{"compound": "the reaction NH3* → NH2* + H* on Ru(0001) precovered with 1.3 (EtCp) per nm²", "system": "1.59 nm² cell", "method": "optB88-vdW//rev-vdW-DF2", "remark": "not checked against measurements", "ΔE of reaction with adsorbates at infinite separation [eV]": -0.15}
{"compound": "bare TiSi₂ (C54) (001)", "system": "reaction [C4H7O]* + Hf(NMe2)4 → NMe2* + [C4H7O]Hf(NMe2)3* (Hf(NMe2)4 = tetrakis(dimethylamido)hafnium) at a full inhibitor layer of butanal (bound by butanal → C4H7O* + H*; 3.8 per nm²), less one molecule per cell,, supercell area of 1.57 nm²", "method": "rev-vdW-DF2//r²SCAN+rVV10", "remark": "not checked against measurements; the slab has a lower form", "reaction energy from the separated reactants to the adsorbed products [eV]": -0.08}
{"compound": "the reaction TiI4* + H* → TiI3* + HI* on Al-terminated γ-TiAl(110)", "method": "optB88-vdW//rev-vdW-DF2", "remark": "this method puts whole depositions too far uphill; an adsorbed state has a lower form, perhaps behind a barrier", "ΔE of reaction with adsorbates at infinite separation [eV]": 0.41}
{"compound": "reaction Rh(chd)* + O* → Rh* + cyclo[CH(O)CHCH2CH2CHCH]* on Rh(211)", "system": "chd: 1,3-cyclohexadiene", "method": "optB88-vdW//rev-vdW-DF2", "remark": "this method puts whole depositions too far uphill", "ΔE of reaction with adsorbates at infinite separation [eV]": 1.35}
{"compound": "cleavage of chlorine from surface-bound Ti(CH₃)Cl₂, with Ti(CH₃)Cl and Cl both staying adsorbed, on Al₃Ti(110) terminated by aluminum", "method": "RPBE//rev-vdW-DF2", "remark": "this method puts whole depositions too far uphill", "ΔE of reaction with adsorbates at infinite separation [eV]": 0.28}
{"compound": "decomposition of chemisorbed or physisorbed AlH₃ to surface-bound AlH₂ and H on Al/Ni-terminated NiAl(110)", "method": "RPBE//rev-vdW-DF2", "remark": "this method puts whole depositions too far uphill", "ΔE of reaction with adsorbates at infinite separation [eV]": -0.22}
{"compound": "Co(CO)(NO)* fragmentation step giving Co(NO)* + CO* on an Co(0001) slab", "method": "RPBE//rev-vdW-DF2", "remark": "this method puts whole depositions too far uphill; a ligand is bound by another atom than usual", "ΔE of reaction with adsorbates at infinite separation [eV]": 0.04}
{"compound": "cleavage of fluorine from surface-bound SiCl₂F₂, with SiCl₂F and F both staying adsorbed, on NiSi₂(111) terminated by silicon", "method": "r²SCAN+rVV10//rev-vdW-DF2", "remark": "not checked against measurements", "ΔE of reaction with adsorbates at infinite separation [eV]": -0.80}
{"compound": "clean TiN(100) surface", "system": "reaction RuCp2 → C10H9Ru* + H* (by C-H scission, with the H going to the surface's N; RuCp2 = bis(cyclopentadienyl)ruthenium) at a full inhibitor layer of butanethiol (bound by BuSH → C4H9S* + ½ H2; 5.6 per nm²), less one molecule per cell,, supercell area of 1.78 nm²", "method": "r²SCAN+rVV10", "remark": "not checked against measurements; other bonds change too; the reference layer relaxed to a lower form", "reaction energy from the separated reactants to the adsorbed products [eV]": 2.40}
{"compound": "the reaction IrCl(CO)* → Ir(CO)* + Cl* on Ir(111)", "method": "optB88-vdW//rev-vdW-DF2", "remark": "this method puts whole depositions too far uphill", "ΔE of reaction with adsorbates at infinite separation [eV]": 0.49}
{"compound": "bare (111) face of platinum", "system": "reaction [C2H3O2]* + HfCl4 → Cl* + [C2H3O2]HfCl3* at a full inhibitor layer of acetic acid (bound by AcOH → C2H3O2* + ½ H2; 7.2 per nm²), supercell area of 1.67 nm²", "method": "rev-vdW-DF2//r²SCAN+rVV10", "remark": "not checked against measurements; includes a rearrangement of the surface", "reaction energy from the separated reactants to the adsorbed products [eV]": -1.44}
{"compound": "the reaction SiH2OH* → SiHOH* + H* on Si-terminated Mo5Si3(110)", "method": "optB88-vdW//rev-vdW-DF2", "remark": "not checked against measurements", "ΔE of reaction with adsorbates at infinite separation [eV]": -0.01}
{"compound": "SiH₃CH₃(a) → SiH₂CH₃(a) + H(a) on Si-terminated t-MoSi₂(112) predosed to a coverage of 14.5 F atoms/nm²", "system": "A = 1.24 nm²", "method": "r²SCAN+rVV10//rev-vdW-DF2", "remark": "not checked against measurements; the surface itself rearranges; the layer has a lower arrangement that the search missed; may include a further rebuilding of the surface", "ΔE of reaction with adsorbates at infinite separation [eV]": -0.10}
{"compound": "reaction MoHCp2* → MoH(Cp)* + (Cp)* on Mo(110)", "method": "RPBE//rev-vdW-DF2", "remark": "this method puts whole depositions too far uphill", "ΔE of reaction with adsorbates at infinite separation [eV]": -0.02}
{"compound": "reaction Ir(acac)2* → Ir(CH3C(O)CHC(CH2)O)(acac)* + H* on Si-terminated IrSi(011) (axes b < a < c)", "system": "acac: acetylacetonate", "method": "rev-vdW-DF2", "remark": "this method puts whole depositions too far uphill", "ΔE of reaction with adsorbates at infinite separation [eV]": -0.10}
{"compound": "Si0.5Ge0.5(100)-(2×1), with one Cl on each dimer atom", "system": "etch step (*Si)GeCl3 + *Si-Cl → *Si-*Si + GeCl4(g), where the two that stay were already bonded before the step (GeCl4 leaving, with a neighbour's Cl; once the site has reacted with 2 Cl2), at a site where one Ge atom starts bonded to Cl at 2.17, Cl at 2.17, Cl at 2.17, Si at 2.52 Å, 1.22 nm² cell", "method": "r²SCAN+rVV10", "remark": "this method missed its lab check on desorption; includes the strain of a crowded layer; one random arrangement of the alloy", "ΔE_rxn (to separated products) [eV]": 0.36, "desorption energy of the volatile product [eV]": 0.35}
{"compound": "decomposition of surface-bound CHOH to surface-bound COH and hydrogen adatom on Ni(111)", "method": "r²SCAN+rVV10//rev-vdW-DF2", "remark": "not checked against measurements", "ΔE of reaction with adsorbates at infinite separation [eV]": -0.68}
{"compound": "cleavage of bromine from surface-bound SiBr₃, with SiBr₂ and Br both staying adsorbed, on NbSi₂(101̄2) terminated by silicon", "method": "rev-vdW-DF2", "remark": "not checked against measurements", "ΔE of reaction with adsorbates at infinite separation [eV]": -0.42}
{"compound": "reaction C2H4* → 2 CH2* on N-terminated ε-TaN(10-11)", "method": "RPBE//rev-vdW-DF2", "remark": "not checked against measurements", "ΔE of reaction with adsorbates at infinite separation [eV]": -0.20}
{"compound": "a-WO₃ with 4.1 OH/nm² (W native oxide model)", "system": "reaction O-H* + Ru(EtCp)2 → O-Ru(EtCp)* + EtCpH (Ru(EtCp)2 = bis(ethylcyclopentadienyl)ruthenium) at a full inhibitor layer of acetic acid (bound by AcOH + OH* → C2H3O2* + H2O; 3.4 per nm²), supercell area of 1.46 nm²", "method": "HSE06-D3(BJ)//r²SCAN+rVV10", "remark": "not checked against measurements; its electronic state is in doubt; one patch of a glass that a learned potential made", "reaction energy from the separated reactants to the adsorbed products [eV]": 0.82, "ΔE_rxn (separated reactants → separated products) [eV]": 0.92}
{"compound": "cleavage of hydrogen from surface-bound SiHOH, with SiOH and H both staying adsorbed, on Mo₃Si(110) terminated by silicon", "method": "r²SCAN+rVV10//rev-vdW-DF2", "remark": "not checked against measurements", "ΔE of reaction with adsorbates at infinite separation [eV]": 0.29}
{"compound": "hydroxylated monoclinic ZrO2(-111), with 4.5 bridging OH per nm²", "system": "reaction O-H* + (O)2Zr(NMe2)2* → (O)3Zr(NMe2)* + HNMe2 (later ligand exchange; following O-H* + Zr(NMe2)4 → O-Zr(NMe2)3* + HNMe2 and then O-H* + O-Zr(NMe2)3* → (O)2Zr(NMe2)2* + HNMe2; the grafted Zr is bonded to four O of the surface), 1.33 nm² cell", "method": "HSE06-D3(BJ)//r²SCAN+rVV10", "remark": "not checked against measurements; may be largely strain; the initial surface has a lower form", "reaction energy with products at infinite separation [eV]": 1.58, "reaction energy, final state = products on the surface before desorption [eV]": -0.07}
{"compound": "reaction Al(N(CH3)2)(dmap)* → Al(dmap)* + N(CH3)2* on Al-terminated θ-CuAl2(001)", "system": "dmap: 1-dimethylamino-2-propoxide", "method": "rev-vdW-DF2", "remark": "this method puts whole depositions too far uphill", "ΔE of reaction with adsorbates at infinite separation [eV]": 0.27}
{"compound": "bare W(110)", "system": "reaction MoCp2H2 → MoH(C5H5)2* + H* (MoCp2H2 = bis(cyclopentadienyl)dihydridomolybdenum) at a full inhibitor layer of aniline (bound by aniline → C6H6N* + ½ H2; 2.0 per nm²), less one molecule per cell,, 1.48 nm² cell", "method": "rev-vdW-DF2//r²SCAN+rVV10", "remark": "not checked against measurements", "reaction energy from the separated reactants to the adsorbed products [eV]": -4.19}